According to r²SCAN, Ta<sub>2</sub>CuRuNi<sub>2</sub>Ga<sub>2</sub> (space group C222) (in the unit cell of V<sub>2</sub>CuRuNi<sub>2</sub>Ga<sub>2</sub>) has a density of states within about 0.2 eV of the Fermi level of 0.433 states/eV per atom.